First-principles data

Compound & Symmetry & Method & Result \\
\hline
LaAlSiO & #186 & HSE06 & volume 19.6 Å3/atom \\
K$_4$Sn$_4$As$_2$SbP & #8 & PET-OMat-S (machine-learned potential) & bulk modulus B$_0$ 24 GPa \\